Calculations on MgCdZn2Te4 (I-4) with DD-r²SCANH with spin-orbit coupling yield a DD-r²SCANH direct–fundamental gap difference Eg,dir − Eg of 0.00 eV.

Calculations on BiInTe (#62) with r²SCAN+rVV10 yield a shear modulus G of 15 GPa and a Young's modulus of 37 GPa.

With r²SCAN+rVV10, we obtain for Al2SbP (I-42d) a lattice contribution to the thermal conductivity along a at 300 K (Boltzmann transport, r2SCAN functional) of 32.55 W/m·K, a BTE-calculated b-direction phonon thermal conductivity κph at 300 K in r2SCAN of 32.55 W/m·K, a c-axis κ_lat at 300 K from first-principles Boltzmann transport (r²SCAN) of 30.18 W/m·K, a Λ50 at 300 K (phonon BTE, r2SCAN) of 539.5 nm, a direction-averaged phonon thermal conductivity of the isotopically pure crystal at 300 K from the Boltzmann transport equation with r2SCAN of 32.14 W/m·K and a four-phonon scattering fraction for heat-carrying modes at 300 K from the Boltzmann transport equation with r2SCAN of 7.7 %.

With r2SCAN meta-GGA, we obtain for Ti3Co5 (#229) a magnetic moment of 0.6 Bohr magnetons per atom.